Calculated properties

crystal, case, theory, remark, result
gaseous methanesulfonic acid (MeSO3H), "O atom (bonded to H and S), free gas-phase molecule", all-electron r2SCAN ΔSCF on r2SCAN+rVV10 geometries, -, "O 1s XPS peak shift in binding energy, referenced to O with 2 bonded H neighbours in H2O vapour 0.38 eV"
monoclinic HfO2, "complex formed by substitutional Ta on the Hf site and substitutional Lu on the Hf site (TaHf–LuHf), charge 0, atom: O with 1 Ta at 1.91 Å, 1 Hf at 2.17 Å and 1 Lu at 2.20 Å, 1.9 Å from the defect", PBEsol ΔSCF on r2SCAN geometries, such values missed their lab check, O 1s core-level shift relative to the same site in the perfect crystal 0.13 eV; O 1s core-level shift with respect to the site-averaged pristine bulk value -0.11 eV
amorphous In-Ga-O with In:Ga = 1:5, "O atom (of a hydroxyl; neighbours Ga at 1.90 Å (which has 4 O), In at 2.27 Å (6 O), In at 2.35 Å (6 O); H at 0.972 Å; 0.97 Å from the defect) at interstitial H (charge +1; as a hydroxyl; nearest metals Ga at 2.3 Å, In at 2.6 Å, Ga at 2.7 Å, In at 2.9 Å and In at 2.9 Å)", r2SCAN ΔSCF, "a learned potential made the glass; without the cell's charged background, about 0.2 eV higher per unit of positive charge", XPS chemical shift ΔEb of the O 1s level relative to its mean in the defect-free film 1.88 eV
amorphous In-Ga-Zn-O (In:Ga:Zn = 2:3:1), "O atom (neighbours Ga at 1.82 Å (which has 4 O), In at 2.05 Å (5 O), In at 2.15 Å (6 O); 1.91 Å from the defect) at an O vacancy (charge +2; the missing O was bonded to 2 In, 1 Ga and 1 Zn; nearest metals In at 2.3 Å, In at 2.6 Å, Zn at 2.7 Å, Ga at 2.7 Å and In at 3.4 Å)", r2SCAN ΔSCF, "not checked against measurements; a learned potential made the glass; without the cell's charged background, about 0.2 eV higher per unit of positive charge", XPS chemical shift ΔEb of the O 1s level relative to its mean in the defect-free film 0.78 eV